MgCdZnTe3 (space group C2) was studied in DFT-PBEsol, where its density equals 5.095 g/cm³, its mean distance to the nearest neighbour equals 2.719 Å and its mean distance from Cd to its 4 nearest neighbours equals 2.799 Å.
Within DFT-r2SCAN, the point defect V_Ba^{×} in Ba4ScBi3O12 (space group Im-3m) (supercell size: 40 atoms) is found to have a mean outward shift of the defect site's first shell of neighbours of 0.150 Å and a largest shift of a host atom of 0.159 Å.